Compound; Space group; System; Method; Computed band-gap energy [eV]
GaAlBAs3 (010) surface; Cm; 9.4-Å-thick slab; sX-LDA; 1.11
rubidium beryllium chloride RbBeCl3; Cmc2_1; -; TASK; 8.85